First-principles data

r2SCAN with HSE06 band edges run on HfSiO₄ in #141, substitutional In impurity at the Si site (In_Si), using elemental reference phases for the atomic chemical potentials (remark: not converged with the cell's size; not checked against measurements) finished: defect formation energy with E_F halfway between the VBM and CBM = 6.49 eV, favored charge state for the Fermi level at the gap center = -1 e
B2GP-PLYP-D3(BJ)//ωB97X-D3(BJ) run on Br⁻ production by DEA to gas-phase RuO₂Br with RuO₂ as the neutral fragment (remark: not checked against measurements) finished: thermodynamic threshold (T = 0 K) = -0.25 eV
B3LYP-D4/C-PCM run on first intermediate in the cleavage of the Sn–O bond of the SnO₂ cluster model Sn(OH)₃-OSn(OH)₃ by H₂SO₄ in aqueous solution, 3 further explicit waters, etchant at 1 mol/L, its parts already together, a path on which the metal first binds the new group; at this point: with the bond whole and a new group other than water on the metal finished: Sn–O distance to the leaving group = 2.126 Å
transition-state theory on r2SCAN+rVV10 run on bare Ru(0001), reaction [C5H6O2]H* + Ru(dmpd)2 → [C5H6O2]Ru(dmpd)* + Hdmpd (Ru(dmpd)2 = bis(2,4-dimethylpentadienyl)ruthenium) at a full inhibitor layer of acetylacetone (enol) (bound by Hacac → C5H7O2* + ½ H2; 2.5 per nm²), less one molecule per cell,, 1.57 nm² cell, gas at 10 Pa (remark: not checked against measurements; from a constrained structure, not a true saddle; with estimated vibrations) finished: log10(net TOF / s⁻¹) at 150 °C, without competing reactions = -7.5, log10(net TOF / s⁻¹) at 250 °C, without competing reactions = -6.6, log10(net TOF / s⁻¹) at 350 °C, without competing reactions = -5.9
HISS run on oxygen vacancy near the a-HfO₂/a-InGa₃Zn₂O₈ interface, 2.5 Å into the amorphous InGa3Zn2O8 from interface 1, total charge +2, reaction: H in the O vacancy + H on a nearby anion → the vacancy + H2 (remark: one path at one site in one model; not checked against measurements) finished: forward activation energy = 0.70 eV, reverse reaction barrier = 0.21 eV, reaction energy = 0.49 eV
r2SCAN-D4//ωB97X-D3(BJ) run on gaseous MoMe, name: methylmolybdenum (remark: not checked against measurements) finished: ionization energy without geometry relaxation = 7.58 eV, adiabatic ionisation energy = 7.55 eV, vertical electron affinity (VEA) = 0.33 eV, adiabatic electron affinity (EA_a) = 0.36 eV, anion VDE = 0.34 eV
PBEsol on rescaled r2SCAN geometries (VASP) run on InP in #216, N substituting for P at an intrinsic stacking fault (ISF) on (111), q = 0 (remark: not checked against measurements) finished: E_seg at the site nearest the fault plane, negative for binding = -0.001 eV, segregation energy at the lowest-energy site near the fault (negative = bound) = -0.009 eV
LDA run on Si-doped antipolar orthorhombic Pbca Hf₀.₅Zr₀.₅O₂ with 6.25% of the cation sites occupied by Si, on a (001) polar-phase template at +1% epitaxial strain, in its own energetically favored orientation, one Hf₁₅Zr₁₅Si₂O₆₄ quasirandom configuration (remark: not checked against measurements) finished: computed bandgap energy (counting any defect levels) = 3.59 eV
HSE06 ΔSCF on r2SCAN+rVV10 geometries run on hydroxylated monoclinic HfO2(-111), with 2.3 terminal OH and 2.3 bridging OH per nm², N atom (bonded to 2 C and Si; accepting an H bond from O) of intact adsorbed SiH3(NiPr2), coverage 0.76 per nm² (remark: not checked against measurements) finished: N 1s BE shift from the gas-phase SiH₃(NiPr₂) value for N with bonds to 2 C and Si = -0.62 eV
r2SCAN run on Ir in #225, under equibiaxial tensile strain in the (110) plane, relaxed along the normal finished: mean in-plane true stress σ_∥ (biaxial ε = 0.8%) = 6.25 GPa, mean in-plane true stress σ_∥ (biaxial ε = 2%) = 14.8 GPa, mean in-plane true stress σ_∥ (biaxial ε = 4%) = 26.7 GPa, mean in-plane true stress σ_∥ (biaxial ε = 6%) = 35.9 GPa
DD-PBE0 run on N on O's site in amorphous In-Ga oxide (In:Ga = 1:1), at an O site originally bonded to Ga at 1.84 Å, Ga at 1.84 Å, In at 2.18 Å (remark: a learned potential made the glass; not checked against measurements, and a related check on crystals missed; one site in one model) finished: O vacancy filling energy relative to ½N₂ (q = 0 empty, q = -1 filled, E_F at the CBM, negative if exothermic) = -0.28 eV, O vacancy filling energy relative to ½N₂ (q = +2 empty, q = -1 filled, E_F at the CBM, negative if exothermic) = -0.72 eV
transition-state theory on HSE06-D3(BJ)//r2SCAN+rVV10 run on α-cristobalite SiO2(101) with 4.9 single silanols per nm², reaction O-AlEt2* + NH3 → O-AlEt(NH2)* + C2H6 (co-reactant's ligand exchange; following O-H* + AlEt3 → O-AlEt2* + C2H6; the grafted Al is bonded to one O and one OH of the surface), 1.63 nm² cell (remark: r2SCAN+rVV10 missed its lab check on barriers) finished: log k (base 10, s⁻¹) referenced to the adsorbed state, T = 400 °C = 6.8
PBE0-D3(BJ) run on gas-phase reaction MoCl4(NCMe)2 + H2 → MoHCl3(NCMe)2 + HCl, NCMe: acetonitrile (remark: not checked against measurements; oxidative addition wasn't searched) finished: enthalpy of activation at 298 K (one step, relative to separated reactants) = 125.9 kJ mol⁻¹, activation entropy ΔS‡ at 298 K and 1 bar, elementary step, referenced to the isolated reactants = -115 J/(mol K)
r2SCAN run on chlorine interstitial in low-density a-InGaZnO₄ with a density of 4.75 g cm⁻³, site that at charge -1 holds Cl as chloride bridging one Zn cation at 2.28 Å and two In cations at 2.83 and 2.98 Å, Fermi energy at the conduction band bottom, half of one Cl₂ molecule as reference (remark: a learned potential made the glass; not checked against measurements; one site in one model) finished: E_f (q = -1) = -1.90 eV
LDA run on wurtzite AlN with Zn on 16.7% of the cation sites and Ti on 16.7% of the cation sites, (0001) film at -3% biaxial strain, one quasi-random Al32Zn8Ti8N48 cell, single domain (remark: the same calculation in r2SCAN+rVV10 missed its lab check) finished: effective d33 of a film clamped by its substrate, along the film normal = 2.66 pm/V
binary-encounter-Bethe (BEB) theory on Hartree-Fock orbitals with an ωB97M-V threshold run on gaseous MoCl4(OiPr), name: tetrachloro(isopropoxo)molybdenum (remark: not checked against measurements; its ionization threshold is unsure; Hartree-Fock's electronic state may differ from DFT's) finished: 70 eV total electron ionisation (EI) cross-section = 24.3 Å², 100 eV total electron ionisation (EI) cross-section = 23.8 Å², 200 eV total electron ionisation (EI) cross-section = 19.0 Å², 500 eV total electron ionisation (EI) cross-section = 11.2 Å², 1000 eV total electron ionisation (EI) cross-section = 6.80 Å²
TASK on r2SCAN geometries run on c-Si (Fd-3m) at a substitutional In doping level of 9.2×10²⁰ cm⁻³ (atomic fraction 1.85%), neutral dopants on a regular lattice, r2SCAN cell of the dopant-free crystal, SOC off (remark: not checked against measurements) finished: spectral weight of the unfolded band at the Fermi surface = 69 %, projection of the band onto In atoms at the Fermi surface = 13 %, contribution of the replaced host atom to the band at the Fermi surface before doping = 1.9 %
r2SCAN-D4//ωB97X-D3(BJ) run on gas-phase dissociative electron attachment e⁻ + Ru(OMe)3 → Ru(OMe)2⁻ + OCH3 (remark: not checked against measurements) finished: thermodynamic threshold (T = 0 K) = 1.54 eV
ωB97M-V//r2SCAN+rVV10 run on amorphous Si₃N₄ with 4.3×10¹⁴ cm⁻² NH₂ and 4.3×10¹⁴ cm⁻² NH, reaction [C5H7O2]* + RuCp2 → C5H5* + [C5H7O2]Ru(C5H5) (RuCp2 = bis(cyclopentadienyl)ruthenium) at a full inhibitor layer of acetylacetone (enol) (bound by Hacac + NH2* → C5H7O2* + NH3; 3.4 per nm²), slab cell with a surface area of 1.16 nm² (remark: not checked against measurements; from a constrained structure, not a true saddle; its edge-sharing tetrahedra may be unusually reactive; one patch of a glass that a learned potential made; the slab has a lower form) finished: ΔE‡ relative to the separated reactants = 6.68 eV, surface reaction barrier starting from the adsorbed state = 7.40 eV
HSE06-D3(BJ)//r2SCAN+rVV10 run on fluorinated β-Ga2O3(010), with 2.9 terminal F and 8.7 bridging F per nm², etch step HBr(g) → Br (on 1 Ga) + H (on 1 O) (HBr splitting its H-Br bond, starting over Ga and O), 1.37 nm² slab model (remark: not checked against measurements; the surface is metastable, as it has a lower form) finished: energy change on adsorption of the intact reactant (negative if bound) = -0.68 eV, ΔE_rxn from isolated reactants to product = -0.79 eV, energy of the same dissociation (from the separated reactants to its lowest product found, which may be bonded otherwise than in the equation) = -1.17 eV
r2SCAN on HSE06 geometries run on monoclinic ZrO₂ in #14, O vacancy (V_O), charge +1, spin 1/2, on the O site with 3 Zr at a mean 2.09 Å, about C1 symmetry, nucleus: O with 4 Zr at 2.10 to 2.28 Å, 4.98 Å from the atom with the most spin (remark: the sign means little, as η is near 1) finished: eQV_zz/h at the ¹⁷O nucleus = -0.66 MHz
HSE06 run on near-interface hydrogen interstitial in Al₂O₃/4H-SiC(0001), 5.2 Å into the 4H-SiC from interface 1, the Si face, (0001), of 4H-SiC against Al2O3, bonded to 1 C + 1 Si at charge +1, bonded to 4 Si at charge -1 (remark: one site in one model; this method missed its lab check) finished: position of the +1/-1 charge transition level relative to the valence-band maximum of 4H-SiC = 1.80 eV, E_C − ε(+1/-1) of 4H-SiC = 1.34 eV, +1/-1 trap level above the valence band edge of amorphous Al₂O₃ = 3.30 eV, thermodynamic transition level (+1/-1), energy below the conduction band minimum of amorphous Al₂O₃ = 2.14 eV
RPBE on r2SCAN geometries run on MoSi2 in I4/mmm, Ni on Mo's site, rich limits set by the pure elements or spontaneous vacancies, ignoring other compounds (remark: not checked against measurements; may not be converged with the cell's size) finished: E_sol(Ni), Mo-rich, μ_Ni = E_bulk(Ni) = 2.03 eV, E_sol(Ni), Si-rich, μ_Ni = E_bulk(Ni) = 0.65 eV
LAK on r2SCAN geometries run on amorphous In-Ga-Zn oxide (In:Ga:Zn = 2:2:1), O atom (of a hydroxyl; neighbours Ga at 1.99 Å (which has 4 O), In at 2.24 Å (6 O), In at 2.25 Å (6 O); H at 0.988 Å; 0.99 Å from the defect) at interstitial H (charge +1; as a hydroxyl; nearest metals In at 2.6 Å, Ga at 2.6 Å, In at 2.7 Å, Ga at 2.7 Å and Ga at 3.0 Å) (remark: such values missed their lab check; a learned potential made the glass) finished: nuclear quadrupole coupling constant C_Q of ¹⁷O = -5.45 MHz, η (EFG) = 0.25